First-principles data

We ran HSE06 on r2SCAN geometries on an O atom (bonded to 2 Ga and 1 Zn; 3.55 Å from the defect) at interstitial H (charge +1; as a hydroxyl; nearest metals Ga at 2.3 Å, Zn at 2.3 Å, Ga at 2.4 Å, Ga at 2.5 Å and In at 2.8 Å) in a-In–Ga–Zn–O with cation ratio In:Ga:Zn = 1:4:1 (remark: such values missed their lab check; a learned potential made the glass; the sign means little, as η is near 1) and found that its ¹⁷O C_Q is 5.97 MHz. We ran DFT-r2SCAN on an O atom (bonded to 2 Ga and 1 Zn; to 1 In, 2 Ga and 1 Zn without the defect; 2.36 Å from the defect) at an O vacancy (charge +2; the missing O was bonded to 2 Ga and 1 Zn; nearest metals Ga at 1.9 Å, Zn at 2.3 Å, Ga at 2.6 Å, Zn at 3.2 Å and Zn at 3.2 Å) in a-In–Ga–Zn–O with cation ratio In:Ga:Zn = 1:2:1 (remark: such values missed their lab check; a learned potential made the glass) and found that its ¹⁷O C_Q is 5.12 MHz and its electric-field-gradient (EFG) asymmetry η is 0.84. When an O atom (bonded to 1 Ga and 3 Zn; 3.10 Å from the defect) at an O vacancy (charge +2; the missing O was bonded to 2 Ga and 1 Zn; nearest metals Zn at 2.6 Å, Ga at 2.9 Å, Ga at 3.0 Å, Zn at 3.1 Å and Zn at 3.2 Å) in a-In–Ga–Zn–O with cation ratio In:Ga:Zn = 1:1:2 is calculated with LAK on r2SCAN geometries (remark: such values missed their lab check; a learned potential made the glass; includes a lasting rearrangement of the glass; the sign means little, as η is near 1), the ¹⁷O C_Q is 3.02 MHz. We ran HSE06 on r2SCAN geometries on an O atom (bonded to 3 In and 1 Ga; 2.73 Å from the defect) at an O vacancy holding one H (charge +1; as H on metal; the missing O was bonded to 2 In, 1 Ga and 1 Zn; nearest metals Ga at 1.7 Å, In at 2.2 Å, In at 2.5 Å, Zn at 2.5 Å and Ga at 3.2 Å) in a-In–Ga–Zn–O with cation ratio In:Ga:Zn = 2:1:3 (remark: such values missed their lab check; a learned potential made the glass) and found that its ¹⁷O C_Q is 3.92 MHz. When an O atom (bonded to 3 Ga; 3.62 Å from the defect) at an O vacancy (charge +2; the missing O was bonded to 1 Ga and 2 Zn; nearest metals Zn at 2.0 Å, Ga at 2.0 Å, Zn at 2.2 Å, Ga at 3.2 Å and Zn at 3.2 Å) in amorphous gallium-zinc oxide (1:2 Ga:Zn) is calculated with LAK on r2SCAN geometries (remark: such values missed their lab check; a learned potential made the glass; includes a lasting rearrangement of the glass), the ¹⁷O C_Q is 4.93 MHz. We ran HSE06 on r2SCAN geometries on an O atom (bonded to 2 In and 1 Zn; 3.23 Å from the defect) at an O vacancy holding one H (charge -1; as H on metal; the missing O was bonded to 1 In, 1 Ga and 1 Zn; nearest metals In at 1.7 Å, Ga at 1.8 Å, Ga at 2.7 Å, Ga at 3.1 Å and In at 3.7 Å) in a-In–Ga–Zn–O with cation ratio In:Ga:Zn = 3:2:1 (remark: such values missed their lab check; a learned potential made the glass; metals trap two of the electrons, and in HSE06 such forms are almost never as stable as charge +1; includes a lasting rearrangement of the glass) and found that its ¹⁷O C_Q is 5.34 MHz. When an O atom (of a hydroxyl; neighbours Zn at 1.92 Å (which has 4 O), Zn at 2.11 Å (4 O), Zn at 2.21 Å (4 O); H at 0.976 Å; 0.98 Å from the defect) at interstitial H (charge +1; as a hydroxyl; nearest metals Zn at 2.4 Å, Zn at 2.4 Å, Zn at 2.4 Å, Zn at 2.7 Å and Ga at 2.7 Å) in amorphous Ga-Zn oxide (Ga:Zn = 1:1) is calculated with HSE06 on r2SCAN geometries (remark: such values missed their lab check; a learned potential made the glass), the ¹⁷O C_Q is -6.06 MHz and the electric-field-gradient (EFG) asymmetry η is 0.77. We ran DFT-r2SCAN on an O atom (bonded to 2 In and 1 Ga; 3.77 Å from the defect) at interstitial H (charge +1; as a hydroxyl; nearest metals Ga at 2.4 Å, Ga at 2.5 Å, In at 2.5 Å, Ga at 2.6 Å and In at 2.8 Å) in amorphous indium-gallium oxide (1:2 In:Ga) (remark: such values missed their lab check; a learned potential made the glass) and found that its ¹⁷O C_Q is 4.24 MHz and its electric-field-gradient (EFG) asymmetry η is 0.58. We ran LAK on r2SCAN geometries on an O atom (bonded to 4 In; 3.92 Å from the defect) at an O vacancy (charge +2; the missing O was bonded to 4 In; nearest metals In at 2.3 Å, In at 2.7 Å, In at 2.7 Å, In at 2.9 Å and In at 3.5 Å) in amorphous indium-zinc oxide (5:1 In:Zn) (remark: such values missed their lab check; a learned potential made the glass; includes a lasting rearrangement of the glass) and found that its ¹⁷O C_Q is -2.03 MHz. We ran LAK on r2SCAN geometries on an O atom (bonded to 1 In and 2 Ga; 2.40 Å from the defect) at an O vacancy holding one H (charge +1; as H on metal; the missing O was bonded to 3 Ga; nearest metals Ga at 1.9 Å, Ga at 2.1 Å, Ga at 2.4 Å, Ga at 3.4 Å and Ga at 3.6 Å) in amorphous indium-gallium oxide (1:5 In:Ga) (remark: such values missed their lab check; a learned potential made the glass; includes a lasting rearrangement of the glass) and found that its ¹⁷O C_Q is 6.69 MHz. We ran DFT-r2SCAN on an O atom (bonded to 3 In and 2 Ga; 2.93 Å from the defect) at interstitial H (charge +1; as a hydroxyl; nearest metals Ga at 2.6 Å, In at 2.7 Å, In at 2.8 Å, In at 2.8 Å and Ga at 3.1 Å) in amorphous indium-gallium oxide (2:1 In:Ga) (remark: such values missed their lab check; a learned potential made the glass) and found that its ¹⁷O C_Q is -2.26 MHz and its electric-field-gradient (EFG) asymmetry η is 0.61. When an O atom (bonded to 3 Ga; 2.38 Å from the defect) at interstitial H (charge +1; as a hydroxyl; nearest metals Ga at 2.4 Å, Ga at 2.4 Å, Ga at 2.5 Å, Ga at 2.9 Å and Zn at 3.1 Å) in amorphous gallium-zinc oxide (5:1 Ga:Zn) is calculated with HSE06 on r2SCAN geometries (remark: such values missed their lab check; a learned potential made the glass), the ¹⁷O C_Q is 6.65 MHz. When an O atom (bonded to 4 In; 3.24 Å from the defect) at interstitial H (charge -1; as a hydroxyl; nearest metals In at 2.5 Å, In at 2.5 Å, In at 2.7 Å, Zn at 2.8 Å and In at 2.9 Å) in amorphous In-Zn oxide (In:Zn = 1:1) is calculated with LAK on r2SCAN geometries (remark: such values missed their lab check; a learned potential made the glass; it may ionize in a larger cell; metals trap two of the electrons, and in HSE06 such forms are almost never as stable as charge +1), the ¹⁷O C_Q is 2.49 MHz. We ran LAK on r2SCAN geometries on an O atom (bonded to 4 Zn; 3.49 Å from the defect) at interstitial H (charge +1; as a hydroxyl; nearest metals Ga at 2.5 Å, Zn at 2.6 Å, Zn at 2.9 Å, Zn at 2.9 Å and Zn at 3.0 Å) in amorphous Ga-Zn oxide (Ga:Zn = 1:5) (remark: such values missed their lab check; a learned potential made the glass) and found that its ¹⁷O C_Q is 1.83 MHz. We ran LAK on r2SCAN geometries on an O atom (bonded to 2 Ga and 1 Zn at 1.83 to 1.99 Å) in a-In–Ga–Zn–O with cation ratio In:Ga:Zn = 2:3:1 (defect-free, melt-quenched sample 4) (remark: such values missed their lab check; a learned potential made the glass) and found that its ¹⁷O C_Q is 5.37 MHz. We ran LAK on r2SCAN geometries on an O atom (bonded to 1 In, 1 Ga and 2 Zn; 3.23 Å from the defect) at interstitial H (charge -1; as H on metal; nearest metals Zn at 1.6 Å, In at 2.2 Å, Zn at 2.6 Å, Ga at 2.7 Å and Ga at 3.1 Å) in amorphous In-Ga-Zn oxide (In:Ga:Zn = 1:3:6) (remark: such values missed their lab check; a learned potential made the glass; usually not the lowest form at this charge; includes a lasting rearrangement of the glass; the sign means little, as η is near 1) and found that its ¹⁷O C_Q is 2.08 MHz.